First-principles data

Compound, Symmetry, Functional, Effective mass of electrons [m0]
Mn₃GeI₈, R3̄m, r²SCAN+U+rVV10, 0.49